Computed values

crystal & space group & experiment & method & result \\
\hline
Ca2Ge & Pnma & - & r²SCAN+rVV10 & density 3.09 g/cm³; energy above competing phases -75 meV/atom; cohesive energy 3.57 eV/atom \\
Na$_{2}$MnTeO$_{6}$ & R3 & - & r²SCAN+U & density 4.50 g/cm³; energy above competing phases 8 meV/atom \\
Mg$_{4}$GeN$_{4}$ & P$\bar{1}$ & - & DFT-r2SCAN & density 3.62 g/cm³; energy above competing phases 22 meV/atom; cohesive energy 4.14 eV/atom \\
Mg2CoGa3 & Cmcm & - & DFT-r2SCAN & density 5.60 g/cm³; energy above competing phases 27 meV/atom; cohesive energy 2.95 eV/atom; states at Fermi level 0.35 per eV per atom \\
gallium antimonate & Cmmm & GaSbO4 (tetragonal, P42/mnm): density = 6.57 g/cm³ & r²SCAN+U & density 6.56 g/cm³; energy above competing phases -99 meV/atom \\
Ti$_{8}$O$_{13}$ & R$\bar{3}$ & - & r²SCAN+U+rVV10 & density 3.91 g/cm³; energy above competing phases 38 meV/atom \\
YWN$_{2}$ & P$\bar{1}$ & - & DFT-r2SCAN & density 10.54 g/cm³; cohesive energy 6.48 eV/atom \\
Ru3PdGa4 & Pmmm & - & r²SCAN+rVV10 & density 10.57 g/cm³; energy above competing phases 3 meV/atom; cohesive energy 5.05 eV/atom; states at Fermi level 0.31 per eV per atom \\
Mo$_{6}$Fe$_{7}$ mu phase & - & - & DFT-r2SCAN & density 9.29 g/cm³; energy above competing phases 129 meV/atom; cohesive energy 4.98 eV/atom; states at Fermi level 0.95 per eV per atom \\
AgGaTe2 & I-42d & density = 6.08 g/cm³ (chalcopyrite, 298 K), cohesive energy = 2.81 eV per atom (mass spectrometry) & DFT-r2SCAN & density 5.85 g/cm³; energy above competing phases -42 meV/atom; cohesive energy 2.90 eV/atom \\
Ba$_{3}$Ti$_{3}$O$_{6}$(BO$_{3}$)$_{2}$ & P$\bar{6}$2m & - & DFT-r2SCAN & density 4.99 g/cm³; energy above competing phases 14 meV/atom; cohesive energy 6.55 eV/atom \\
Ag$_{2}$GaBSe$_{4}$ & I$\bar{4}$ & - & DFT-r2SCAN & density 5.78 g/cm³; energy above competing phases 29 meV/atom; cohesive energy 3.44 eV/atom \\
TiWCu & P4/nmm & - & revTPSS & density 11.40 g/cm³; states at Fermi level 0.53 per eV per atom \\
Ti5C3As2 & R-3m & - & DFT-r2SCAN & density 5.60 g/cm³; energy above competing phases 6 meV/atom; cohesive energy 6.21 eV/atom; states at Fermi level 0.60 per eV per atom \\
Ag$_{2}$BeSnS$_{4}$ & I$\bar{4}$ & - & r²SCAN+rVV10 & density 4.68 g/cm³; energy above competing phases 18 meV/atom; cohesive energy 3.79 eV/atom \\
La$_{6}$MoO$_{12}$ & R$\bar{3}$ & - & DFT-r2SCAN & density 6.13 g/cm³; energy above competing phases 6 meV/atom; cohesive energy 6.76 eV/atom \\
Ti2VC3 & Immm & - & DFT-r2SCAN & density 5.22 g/cm³; energy above competing phases 22 meV/atom; cohesive energy 6.97 eV/atom; states at Fermi level 0.34 per eV per atom \\
M-type lutetium tantalate & - & LuTaO4 (phase not stated): density = 9.75 g/cm³ & DFT-r2SCAN & density 9.82 g/cm³; energy above competing phases -60 meV/atom; cohesive energy 7.46 eV/atom \\
Cu$_{6}$SnO$_{8}$ & Fm$\bar{3}$m & - & r²SCAN+U & density 5.41 g/cm³; energy above competing phases 57 meV/atom \\
MgZn$_{2}$P$_{2}$ & P4$_{2}$/nmc & - & r²SCAN+rVV10 & density 3.77 g/cm³; energy above competing phases 43 meV/atom; cohesive energy 2.89 eV/atom \\
Fe$_{3}$InSi$_{2}$ & P6/mmm & - & DFT-r2SCAN & density 6.48 g/cm³; energy above competing phases 114 meV/atom; cohesive energy 4.38 eV/atom; states at Fermi level 0.29 per eV per atom \\
Ba$_{2}$CuS$_{3}$ & Cmcm & - & DFT-r2SCAN & density 4.33 g/cm³; energy above competing phases 108 meV/atom; cohesive energy 4.42 eV/atom; states at Fermi level 0.34 per eV per atom \\
ordered BeTe$_{0.75}$Se$_{0.25}$ & P$\bar{4}$3m & - & r²SCAN+rVV10 & density 4.91 g/cm³; energy above competing phases 29 meV/atom; cohesive energy 3.77 eV/atom \\
Ni$_{5}$SnAs$_{2}$ & Immm & - & r²SCAN+rVV10 & density 8.80 g/cm³; energy above competing phases 34 meV/atom; cohesive energy 4.49 eV/atom; states at Fermi level 0.63 per eV per atom \\
Ge$_{3}$P$_{4}$ & P$\bar{4}$3m & - & DFT-r2SCAN & density 3.98 g/cm³; energy above competing phases 45 meV/atom; cohesive energy 3.57 eV/atom \\
NaCu$_{4}$S$_{4}$ & P$\bar{3}$m1 & - & DFT-r2SCAN & density 4.46 g/cm³; energy above competing phases 8 meV/atom; cohesive energy 3.64 eV/atom; states at Fermi level 0.24 per eV per atom \\
MgNiAl$_{3}$ & P4/mmm & - & DFT-r2SCAN & density 3.57 g/cm³; energy above competing phases 81 meV/atom; cohesive energy 3.68 eV/atom; states at Fermi level 0.38 per eV per atom \\
MgZrN2 & I41/amd & - & DFT-r2SCAN & density 5.21 g/cm³; energy above competing phases -112 meV/atom; cohesive energy 5.85 eV/atom \\
Sc$_{2}$SiSe & Cmcm & - & DFT-r2SCAN & density 4.26 g/cm³; energy above competing phases 4 meV/atom; cohesive energy 5.18 eV/atom; states at Fermi level 0.45 per eV per atom \\
In$_{7}$Ge$_{2}$ & P$\bar{3}$1m & - & DFT-r2SCAN & density 7.07 g/cm³; cohesive energy 2.57 eV/atom; states at Fermi level 0.47 per eV per atom \\
BaSn$_{3}$ & P6$_{3}$/mmc & - & DFT-r2SCAN & density 6.30 g/cm³; energy above competing phases 30 meV/atom; states at Fermi level 0.40 per eV per atom \\
Al$_{2}$GeO$_{5}$ & Pnnm & - & DFT-r2SCAN & density 3.79 g/cm³; energy above competing phases 22 meV/atom; cohesive energy 5.90 eV/atom \\